Computed values

C2HfZr (R-3m), neutral Hf_Zr, 28-atom cell, from the pure elements by DFT (PBE) → formation enthalpy -0.17 eV
Ba2LaNbO6 (C2/m), neutral La-on-Ba antisite, 30-atom cell, from the pure elements by DFT (PBE) → formation enthalpy 0.16 eV
(010) Ge2PdPt surface (Pmn21), 17.2 Å film by DFT (PBEsol) → mean nearest-neighbor separation 2.484 Å, geometric slab thickness excluding atomic radii 16.27 Å, shortest interatomic distance 2.456 Å
(0001) α-titanium(III) oxide surface, 9.3 Å film by DFT (PBE) → surface energy γ 1.54 J m-2